crystal; space group; functional; remark; result
InSiTe; No. 166; r2SCAN+rVV10 with HSE06 band edges; -; "p-type doping limit above the VBM -0.46 eV; EC − EF at the n-type dopability limit 0.25 eV"
Ca3InP3; Pnma; r2SCAN with HSE06 band edges; -; "p-type doping limit above the VBM -0.02 eV; EC − EF at the n-type dopability limit 0.08 eV"
orthorhombic TiLa2O5; -; r2SCAN with HSE06 band edges; only lower bounds; "p-type doping limit above the VBM 1.68 eV; EC − EF at the n-type dopability limit 0.29 eV"
ordered Hg0.5Zn0.5Te; No. 115; r2SCAN+rVV10 with HSE06 band edges; -; "p-type doping limit above the VBM -0.44 eV; EC − EF at the n-type dopability limit 0.04 eV"
ordered Mg0.125Cd0.875Te; No. 216; r2SCAN+rVV10 with HSE06 band edges; -; "p-type doping limit above the VBM -0.04 eV; EC − EF at the n-type dopability limit -0.19 eV"
CsDyS4; P4/nbm; r2SCAN+rVV10 with HSE06 band edges; -; "p-type doping limit above the VBM -1.32 eV; EC − EF at the n-type dopability limit 1.35 eV"
CaIrO3-type magnesium metagermanate; -; r2SCAN with HSE06 band edges; -; "p-type doping limit above the VBM 1.26 eV; EC − EF at the n-type dopability limit 1.09 eV"
Zn2Rb2AsP; No. 187; r2SCAN+rVV10 with HSE06 band edges; -; "p-type doping limit above the VBM -0.95 eV; EC − EF at the n-type dopability limit -0.61 eV"
WMg3N4; No. 31; r2SCAN with HSE06 band edges; only lower bounds; "p-type doping limit above the VBM 0.74 eV; EC − EF at the n-type dopability limit 0.14 eV"
PtZnSr3O6; No. 167; r2SCAN with HSE06 band edges; only lower bounds; "p-type doping limit above the VBM -0.11 eV; EC − EF at the n-type dopability limit 1.97 eV"
aluminium sulphide; No. 141; r2SCAN with HSE06 band edges; -; "p-type doping limit above the VBM 0.61 eV; EC − EF at the n-type dopability limit -0.11 eV"
Ga2CuAgO4; No. 187; r2SCAN with HSE06 band edges; only lower bounds; p-type doping limit above the VBM -0.78 eV
Ba3P6O6N8; P-3; r2SCAN with HSE06 band edges; -; "p-type doping limit above the VBM 1.45 eV; EC − EF at the n-type dopability limit 2.31 eV"
InAg2BS4; No. 82; r2SCAN with HSE06 band edges; -; "p-type doping limit above the VBM 0.08 eV; EC − EF at the n-type dopability limit 0.87 eV"
CuGeAsS; R3m; r2SCAN with HSE06 band edges; -; "p-type doping limit above the VBM -0.77 eV; EC − EF at the n-type dopability limit -0.48 eV"
Ba4O3; No. 215; r2SCAN+rVV10 with HSE06 band edges; -; "p-type doping limit above the VBM -0.03 eV; EC − EF at the n-type dopability limit 0.07 eV"